Computed values

According to a dielectric-dependent hybrid+SOC, the β-Al0.25In0.5Ga1.25O3/β-AlxIn1−xGaO3 (x = 0.75) heterojunction on a (−201) β-Al0.5In0.5GaO3 substrate (remark: this method failed a lab check: barrier for holes) has a band offset VBM(first layer) − VBM(second layer) of 0.242 eV. At the HSE06+SOC level, the Si1−xGex (x = 0.90625)/GaAs1−xSbx (x = 0.25) heterojunction on a (110) In0.125Ga0.875As substrate shows a band offset VBM(first layer) − VBM(second layer) of 0.240 eV, a calculated band gap E_g of the first layer of 0.564 eV and a calculated band gap E_g of the second layer of 0.928 eV. According to a dielectric-dependent hybrid+SOC, the NaSbO3/PbTiO3 heterojunction on a (001) K0.5Na0.5NbO3 substrate has a band offset VBM(first layer) − VBM(second layer) of -1.80 eV, a calculated band gap E_g of the first layer of 3.04 eV and a calculated band gap E_g of the second layer of 2.46 eV. At the a dielectric-dependent hybrid+SOC level, the SrGeO3/NaSbO3 heterojunction on a (001) LaAlO3 substrate shows a band offset VBM(first layer) − VBM(second layer) of 1.02 eV, a calculated band gap E_g of the first layer of 2.62 eV and a calculated band gap E_g of the second layer of 4.08 eV. According to HSE06+SOC, the GaN/AlxGa1−xN (x = 0.1875) heterojunction on a (0001) GaN substrate (remark: this method failed a lab check: barrier for holes) has a band offset VBM(first layer) − VBM(second layer) of 0.148 eV. According to a dielectric-dependent hybrid+SOC, the PbTiO3/SrSnO3 heterojunction on a (001) PrScO3 substrate has a band offset VBM(first layer) − VBM(second layer) of 1.78 eV, a calculated band gap E_g of the first layer of 2.30 eV and a calculated band gap E_g of the second layer of 4.33 eV. According to a dielectric-dependent hybrid+SOC, the BaHfxTi1−xO3 (x = 0.25)/SrHfO3 heterojunction on a (001) SrHfO3 substrate has a band offset VBM(first layer) − VBM(second layer) of 0.703 eV, a calculated band gap E_g of the first layer of 3.35 eV and a calculated band gap E_g of the second layer of 6.44 eV. According to HSE06+SOC, the InxGa1−xAs (x = 0.25)/MgS heterojunction on a (110) GaAs substrate has a band offset VBM(first layer) − VBM(second layer) of 2.80 eV, a calculated band gap E_g of the first layer of 0.976 eV and a calculated band gap E_g of the second layer of 4.53 eV.